r²SCAN with HSE06 band edges gives crystalline Mo3VC4 on amorphous ZrO2 with 4.5 O/nm² between them (remark: a learned potential made the glass; doubtful) a hole barrier of 3.775 eV.
r²SCAN+rVV10 predicts that an Ag₂SiO₃ (011)/cubic C (110) junction has a shortest distance across of 1.43 Å.
r²SCAN+rVV10 gives a HfSe₂ (0001)/BP (111)B junction a work of separation of 0.36 J/m², a shortest distance across of 2.16 Å and an interface dipole of -0.17 eV.
r²SCAN+rVV10 with HSE06 band edges predicts that the LaCuO₂ (011̄2)/BaMg₂P₂ (0001) heterojunction has a valence offset (film less substrate) of -1.76 eV and a conduction offset (film less substrate) of 0.30 eV.
r2SCAN gives a TaRh₃/Si (111) Schottky contact an interface energy of -1.37 J/m².
r²SCAN+rVV10 gives a VN (100)/PrBr₃ (101̄1) junction a shortest distance across of 2.76 Å and an interface dipole of -0.22 eV.
r²SCAN with HSE06 band edges gives a NbIr/BAs (001) Schottky contact (remark: this method failed its lab check) an electron barrier of 1.23 eV and a hole barrier of 0.53 eV.
r²SCAN with hybrid band edges predicts that amorphous Ta0.8Mg0.2O2.2 on Si (remark: a learned potential made the glass; this method failed its lab check) has an electron barrier of 0.893 eV and a hole barrier of 3.902 eV.
r²SCAN with HSE06 band edges gives a Pd₂B/GaN (0001̄) Schottky contact (remark: this method failed its lab check) an electron barrier of 0.80 eV and a hole barrier of 2.35 eV.
r²SCAN+rVV10 with HSE06 band edges predicts that the BaZrN₂ (001)/PtAs₂ (100) heterojunction has a valence offset (film less substrate) of -1.04 eV.
a dielectric-dependent hybrid + spin-orbit coupling gives a β-Al₀.₅In₀.₅GaO₃/β-(Al₀.₂₅Ga₀.₇₅)₂O₃ heterostructure on β-Ga₂O₃(010) an electron barrier from the first layer into the second of 0.591 eV, a calculated first layer's gap of 4.691 eV and a calculated second layer's gap of 5.440 eV.
r²SCAN with HSE06 band edges predicts that a ScSi/AlSb (110) Schottky contact (remark: this method failed a lab check: a barrier's change between two contacts on one III–V crystal; this method failed a lab check: a barrier's change between two nitrides or other such compounds on Si or Ge) has an electron barrier of 0.77 eV and a hole barrier of 0.80 eV.
r²SCAN+rVV10 predicts that a Zr₃Ge (110)/LiZnP (110) junction (remark: this method failed a lab check: work of separation) has a work of separation of 2.63 J/m².
r²SCAN+rVV10 predicts that a Sc₂Se₃ (001)/InGaP₂ (112) [zincblende (110)] junction has a work of separation of 1.07 J/m², a shortest distance across of 2.52 Å and an interface dipole of -0.30 eV.
r²SCAN+rVV10 predicts that a NiAl (110)/W₅Si₃ (110) junction has a work of separation of 3.77 J/m², a shortest distance across of 2.33 Å and a contact potential of 0.18 eV.
r²SCAN+rVV10 with HSE06 band edges predicts that the CaMg₂As₂ (0001)/ScN (100) heterojunction has a valence offset (film less substrate) of 0.48 eV and a conduction offset (film less substrate) of 1.40 eV.
r2SCAN gives a crystalline Mo₃ZrN₄ gate electrode on amorphous HfO₂, with 2 O/nm² at the interface (remark: a learned potential made the glass; this method failed its lab check) an effective work function of 4.261 eV.
r²SCAN+rVV10 with HSE06 band edges predicts that NiAl(110) on Na2O(111) (antifluorite structure) has an electron barrier of 2.56 eV.
r²SCAN+rVV10 with HSE06 band edges predicts that the NaF (100)/HfS₂ (0001) heterojunction has a valence offset (film less substrate) of -1.97 eV and a conduction offset (film less substrate) of 5.02 eV.
r²SCAN+rVV10 gives CdI2 on BiI3 a binding energy of 8.86 meV/Å², a spacing of 3.81 Å and an interface dipole of -0.019 eV.
r²SCAN+rVV10 predicts that the PtTe/single-layer α-In₂Se₃ (octahedral In down) junction has a unrelaxed work of separation of 0.372 J/m², a spacing of 3.086 Å, a work function of the contact of 4.769 eV and a change of vacuum level on adding the sheet of -0.844 eV.
r²SCAN+rVV10 predicts that a Ba₂MgWO₆ (111)/SnSe₂ (0001) junction has a work of separation of 0.44 J/m², a shortest distance across of 2.73 Å and an interface dipole of -1.11 eV.
r²SCAN+rVV10 with HSE06 band edges gives an Al (110) contact on Si₃Ge (112) [diamond structure (110)] (remark: this method failed a lab check: a barrier's change between two metals on one substrate) an electron barrier of 0.62 eV and a hole barrier of 0.21 eV.
a dielectric-dependent hybrid + spin-orbit coupling gives a β-Ga₂O₃/β-Al₁.₂₅In₀.₂₅Ga₀.₅O₃ heterostructure on β-Ga₂O₃(001) (remark: this method failed a lab check: barrier for holes) a hole barrier from the first layer into the second of 0.231 eV.
r²SCAN with HSE06 band edges predicts that a TaAl₃/GaN (101̄0) Schottky contact (remark: this method failed its lab check) has an electron barrier of 0.84 eV and a hole barrier of 2.31 eV.
r2SCAN gives Pt/GaN junction, Pt(001) on GaN(0001), with S_N at the interface (1.42·10¹⁴ at./cm²) (remark: a lone dopant may differ; an idealized interface; this method failed its lab check on Si and Ge) a shift of the electron barrier (doped less clean) of -0.21 eV.
r²SCAN+rVV10 with HSE06 band edges gives a film of Zn (0001) on AlF₃ (112̄0) an electron barrier of 0.96 eV.
r²SCAN with HSE06 band edges gives a MoN/AlN (0001) Schottky contact (remark: this method failed its lab check) an electron barrier of 2.89 eV and a hole barrier of 2.72 eV.
r²SCAN+rVV10 with HSE06 band edges predicts that a film of Nb (110) on MgF₂ (100) has an electron barrier of 2.34 eV.
a dielectric-dependent hybrid + spin-orbit coupling predicts that PbSn0.5Ti0.5O3/YAl0.5Lu0.5O3 on YAl0.5Lu0.5O3(001) (remark: this method failed a lab check: barrier for electrons) has an electron barrier from the first layer into the second of 3.455 eV.
r²SCAN+rVV10 predicts that a Ni₃S₂ (101̄1)/KMgH₃ (100) junction has a shortest distance across of 1.56 Å.
r²SCAN+rVV10 gives an AlGaN₂ (100)/WC (112̄0) junction (remark: an idealized interface; this method failed its lab check) an inverse interface capacitance with relaxed ions of 0.2 m²/F and an added equivalent oxide thickness with relaxed ions of 0.1 Å.